Calculated properties

With PBE0-D3(BJ), we obtain for the gas-phase reaction SbH2(iPr) → SbH2 + iPr a bond dissociation enthalpy at 298 K of 203.8 kJ/mol and a reaction entropy at 298 K and 1 bar of 172 J/(mol K).
With PBE0-D3(BJ), we obtain for the gas-phase reaction P(NiPr2)3 → P(NiPr2)2 + NiPr2 (remark: not checked against measurements) a bond dissociation enthalpy at 298 K of 229.7 kJ/mol and a reaction entropy at 298 K and 1 bar of 248 J/(mol K).